DFT results

Calculations on LaYAg2 (P4/mmm) with PBEsol (remark: without LO-TO splitting) yield a highest zone-center phonon of 140 cm⁻¹. Calculations on a neutral In vacancy (site 1 of 3) in In3Ga2Al2As7 (P1) (28-atom cell, from the pure elements) with PET-MAD-S 1.6 (machine-learned potential) yield a formation energy of 3.72 eV. With LDA, we obtain for the (010) surface plane of Ga5PSb4 (Imm2) (10.6 Å thick) an ionization energy of 4.76 eV. With AM05, we obtain for Pd2VTa (P4mm) a density of states within about 0.4 eV of the Fermi level of 0.881 states/eV per atom and a largest spin moment on one atom of 0.001 μB. Calculations on Ca3Ta3WN7Cl (R3m) (far pair) with PET-OMat-S (machine-learned potential) (remark: doubtful: the cells may differ in a second way, such as a distortion that only some of them made, so their differences needn't come from the stated change) yield an interaction energy of the pair (negative for attraction) of 1.064 eV. Calculations on CrK3O8 (I-42m) with M06-SX yield a theoretical widest gap near the Fermi level of 4.328 eV, a theoretical gap between filled and empty levels of 4.328 eV and a largest spin moment on one atom of 1.653 μB. With TM, we obtain for the (10-11) surface of Hf5N4 (R-3m) (5.5 Å film) (remark: doubtful: the cells may differ in a second way, such as a distortion that only some of them made, so their differences needn't come from the stated change) a density of states within about 0.2 eV of the Fermi level of 0.580 states/eV per atom. With PBEsol, we obtain for the (100) surface plane of Zn4Pt2Ba (P4_2/mnm) (3.9 Å thick) a density of states within about 0.2 eV of the Fermi level of 0.253 states/eV per atom.